Calculated properties

Formula & System & Method & Remark & Core-level Al 2p3/2 binding energy (from the Fermi level, calibrated to one measured line) [eV] \\
\hline
0.5 ML O(3-fold hollow)/W(110)-(2×1) & Al atom (in C2H6Al; bonded to 2 C, and to 2 O of the surface) of the adsorbed product of the step AlMe3 → AlMe2* + Me*, at a coverage of 0.88/nm² & RPBE ΔSCF on r2SCAN+rVV10 geometries & its lab check passed, but had no case like this; its calibration, in a metal, may not carry over; the product may have lower forms & 73.40 \\